Calculations on the H interstitial at Si₃N₄/polar Al₀.₂₅Ga₀.₇₅N interfaces (interface 2: Si₃N₄ on the (0001̄) N-terminated face of Al₀.₂₅Ga₀.₇₅N, site 2.0 Å into the Al₀.₂₅Ga₀.₇₅N, bonded to 1 N at q = +1, to 3 Al at q = -1) with HSE06 (remark: one site in one model; this method missed its lab check; includes rebonding) yield a ΔQ (+1/-1) of 3.7 amu^½ Å.

With ωB97M-V//ωB97X-D3(BJ), we obtain for the oxidative addition of SiH₄ to Ir(hfac)(CO)₂ in the gas phase, giving IrH(SiH₃)(hfac)(CO)₂ (hfac: hexafluoroacetylacetonate) (remark: this method missed its lab check on activation energies) an enthalpy of the singlet transition state relative to the separated reactants at 298 K of 49.1 kJ/mol.